| Compound | Symmetry | System | Theory | Remark | Result |
|---|---|---|---|---|---|
| Sc<sub>4</sub>Ru<sub>3</sub>Ga | No. 166 | - | SevenNet-l3i5 (machine-learned potential) | - | volume 17 Å^3/atom |
| CoAlGe(100) | No. 129 | 7.8 Å thick | DFT (LDA) | - | calculated bandgap energy 0.0 eV |
| Na2MgSnSe4 | I-4 | - | DFT-r2SCAN | without LO-TO splitting | highest optical phonon frequency at Γ 296 cm⁻¹ |
| cubic Mg<sub>2</sub>Ge(111) | - | 7.4 Å thick | DFT (LDA) | - | ionization potential 3.5 eV |